{"formula": "1T-niobium disulfide", "case": "substitutional Sb impurity at the Nb site (Sb_{Nb}), substituted fraction x = 1/9", "xc": "mBEEF", "remark": "doubtful: it includes the strain energy of another functional's geometry", "substitutional energy [eV]": 2.43}